First-principles data

Crystal, Symmetry, Theory, Bulk modulus K [GPa]
BeSi2O5, Pnma, DFT-r2SCAN, 204